Calculated properties

HSE06 on r2SCAN geometries run on amorphous InGaZnO₄, O atom (bonded to 1 In, 1 Ga and 2 Zn; 3.02 Å from the defect) at an O vacancy (charge 0; the missing O was bonded to 1 In and 3 Zn; nearest metals Zn at 1.7 Å, Zn at 1.9 Å, In at 2.0 Å, Zn at 2.5 Å and Ga at 3.5 Å) (remark: such values missed their lab check; a learned potential made the glass; it may ionize in a larger cell; the sign means little, as η is near 1) finished: oxygen-17 quadrupolar coupling C_Q = -3.78 MHz